Calculated properties

According to LDA, monoclinic InYI6 (space group #5) has a hole mass (harmonic mean over directions) of 1.130 m_e.
At the PBEsol level, the (101) surface of Mn3Fe4 (space group I4/mmm) (8.2 Å film) shows a work function of 4.0 eV.
At the PBEsol level, Co substituting for Si (site 1 of 2) in FeSi2 (space group Cmce) (1 in 16) shows a net spin moment of the cell of 3.005 μB and a largest spin moment on one atom of 1.333 μB.
At the HSE06 level, the S_{C} defect (next to 4 Nb and 2 V) in monoclinic VNb4C5 (space group #12) (1 in 15) shows a density of states within about 0.4 eV of the Fermi level of 0.302 states/eV per atom.
At the HSE06 level, Lu2Te3 (space group R-3) shows a lattice constant a of 7.458 Å, a lattice constant c of 21.36 Å, a density of 7.094 g/cm³, a mean distance to the nearest neighbour of 3.010 Å and a shortest distance between two atoms of 3.006 Å. In experiments on Lu2Te3 (Fddd), the density is 7.8 g/cm³.
According to PBEsol, the neutral Li_{i} defect in trigonal CoSrSeO6 (space group #149) (27-atom cell) has a density of states within about 0.4 eV of the Fermi level of 0.375 states/eV per atom, a spin polarisation near the Fermi level of -62.53 %, a net spin moment of the cell of 2 μB and a largest spin moment on one atom of 0.466 μB.
At the PBEsol level, monoclinic ScLuCF2 (space group #12) shows a volume of 13 Å³/atom.
According to r2SCAN, a neutral Fe vacancy (site 2 of 4) in Ti3Fe8Pt (space group P3m1) (36-atom cell) (remark: doubtful) has a largest shift of a host atom of 0.125 Å.
At the PBEsol level, rhombohedral Co4Rh3(11-20) surface (space group #166) (3.9 Å film) shows a calculated band gap of 0.0 eV.
According to LDA, the neutral Te_{Sc} defect (9-fold site) in orthorhombic Sc5Si2Te (space group #69) (32-atom cell, from the pure elements) (remark: doubtful: it includes the strain energy of another functional's geometry) has a defect formation energy of 0.2 eV.
At the HSE06 level, the K_{Sr} defect (site 3 of 3) in orthorhombic Fe4CaSr3O12 (space group #38) (1 in 6) (remark: doubtful) shows a net spin moment of the cell of 31 μB.
According to LDA, the (010) surface of Cd2STe (space group Pmc21) (7.5 Å film) (remark: doubtful: it includes the strain energy of another functional's geometry) has a surface energy of 0.4 J/m2.